An O atom (bonded to 1 In and 3 Ga; 3.67 Å from the defect) at interstitial H (charge -1; as a hydroxyl; nearest metals Ga at 2.5 Å, In at 2.5 Å, In at 2.7 Å, In at 2.7 Å and In at 2.8 Å) in amorphous indium-gallium oxide (1:1 In:Ga) was studied in r2SCAN (remark: not checked against measurements; a learned potential made the glass; it may ionize in a larger cell; metals trap two of the electrons, and in HSE06 such forms are almost never as stable as charge +1; includes a lasting rearrangement of the glass; without the cell's charged background, about 0.2 eV higher per unit of positive charge; with the core hole its sign may differ), where its O 1s binding energy shift without final-state effects, relative to the O average in the defect-free film equals -0.20 eV and its initial-state O 1s core-level binding energy shift relative to the same atom in the defect-free structure equals 0.24 eV. An O atom (bonded to 1 Ga and 3 Zn; 3.45 Å from the defect) at interstitial H (charge -1; as a hydroxyl; nearest metals Ga at 2.2 Å, Ga at 2.5 Å, Zn at 2.6 Å, Zn at 2.6 Å and Zn at 2.9 Å) in amorphous gallium-zinc oxide (1:5 Ga:Zn) was studied in r2SCAN (remark: not checked against measurements; a learned potential made the glass; it may ionize in a larger cell; metals trap two of the electrons, and in HSE06 such forms are almost never as stable as charge +1; without the cell's charged background, about 0.2 eV higher per unit of positive charge; with the core hole its sign may differ), where its O 1s binding energy shift without final-state effects, relative to the O average in the defect-free film equals 0.48 eV and its initial-state O 1s core-level binding energy shift relative to the same atom in the defect-free structure equals 0.13 eV. An O atom (bonded to 4 In; 2.93 Å from the defect) at an O vacancy with one H 2.1 Å away (charge -1; as H on metal; the missing O was bonded to 3 In; the metals nearest to the vacant site are In at 1.7 Å, In at 1.8 Å, In at 2.2 Å, In at 3.6 Å and In at 3.9 Å) in amorphous indium-zinc oxide (5:1 In:Zn) was studied in r2SCAN (remark: not checked against measurements; a learned potential made the glass; the structure isn't a minimum in HSE06; metals trap two of the electrons, and in HSE06 such forms are almost never as stable as charge +1; without the cell's charged background, about 0.2 eV higher per unit of positive charge; with the core hole its sign may differ), where its O 1s binding energy shift without final-state effects, relative to the O average in the defect-free film equals -0.19 eV and its initial-state O 1s core-level binding energy shift relative to the same atom in the defect-free structure equals -0.10 eV. An O atom (bonded to 2 In and 1 Ga; 3.14 Å from the defect) at interstitial H (charge -1; as a hydroxyl; nearest metals Ga at 2.4 Å, Zn at 2.4 Å, Ga at 2.5 Å, Ga at 2.5 Å and In at 2.8 Å) in amorphous In-Ga-Zn oxide (In:Ga:Zn = 1:4:1) was studied in r2SCAN (remark: not checked against measurements; a learned potential made the glass; metals trap two of the electrons, and in HSE06 such forms are almost never as stable as charge +1; without the cell's charged background, about 0.2 eV higher per unit of positive charge; with the core hole its sign may differ), where its O 1s binding energy shift without final-state effects, relative to the O average in the defect-free film equals -0.76 eV and its initial-state O 1s core-level binding energy shift relative to the same atom in the defect-free structure equals -0.21 eV. An O atom (bonded to 1 In and 2 Ga; 3.21 Å from the defect) at an O vacancy holding one H (charge -1; as H on metal; the missing O was bonded to 1 In and 2 Ga; nearest metals Ga at 1.6 Å, In at 1.7 Å, Ga at 2.1 Å, Ga at 3.2 Å and Ga at 3.8 Å) in amorphous indium-gallium oxide (1:2 In:Ga) was studied in r2SCAN (remark: not checked against measurements; a learned potential made the glass; metals trap two of the electrons, and in HSE06 such forms are almost never as stable as charge +1; without the cell's charged background, about 0.2 eV higher per unit of positive charge; with the core hole its sign may differ), where its O 1s binding energy shift without final-state effects, relative to the O average in the defect-free film equals -0.22 eV and its initial-state O 1s core-level binding energy shift relative to the same atom in the defect-free structure equals 0.10 eV. Within r2SCAN, an O atom (bonded to 4 In; 3.12 Å from the defect) at an O vacancy (charge 0; the missing O was bonded to 1 In and 2 Zn; nearest metals Zn at 1.7 Å, In at 1.8 Å, Zn at 2.4 Å, In at 3.5 Å and In at 3.5 Å) in amorphous indium-zinc oxide (2:1 In:Zn) (remark: not checked against measurements; a learned potential made the glass; includes a lasting rearrangement of the glass; with the core hole its sign may differ) is found to have an O 1s binding energy shift without final-state effects, relative to the O average in the defect-free film of -0.02 eV and an initial-state O 1s core-level binding energy shift relative to the same atom in the defect-free structure of -0.25 eV. Within r2SCAN, an O atom (bonded to 1 Ga and 3 Zn; 3.70 Å from the defect) at interstitial H (charge -1; as a hydroxyl; nearest metals Ga at 2.5 Å, Zn at 2.6 Å, Zn at 2.7 Å, Zn at 2.8 Å and Ga at 2.8 Å) in amorphous gallium-zinc oxide (1:2 Ga:Zn) (remark: not checked against measurements; a learned potential made the glass; metals trap two of the electrons, and in HSE06 such forms are almost never as stable as charge +1; without the cell's charged background, about 0.2 eV higher per unit of positive charge; with the core hole its sign may differ) is found to have an O 1s binding energy shift without final-state effects, relative to the O average in the defect-free film of 0.03 eV and an initial-state O 1s core-level binding energy shift relative to the same atom in the defect-free structure of -0.02 eV. An O atom (bonded to 2 In, 1 Ga and 1 Zn; 2.83 Å from the defect) at interstitial H (charge -1; as H on metal; nearest metals Zn at 1.7 Å, In at 1.8 Å, Ga at 2.8 Å, In at 3.3 Å and In at 3.4 Å) in a-In–Ga–Zn–O with cation ratio In:Ga:Zn = 4:1:1 was studied in r2SCAN (remark: not checked against measurements; a learned potential made the glass; usually not the lowest form at this charge; without the cell's charged background, about 0.2 eV higher per unit of positive charge; with the core hole its sign may differ), where its O 1s binding energy shift without final-state effects, relative to the O average in the defect-free film equals 0.30 eV and its initial-state O 1s core-level binding energy shift relative to the same atom in the defect-free structure equals -0.02 eV.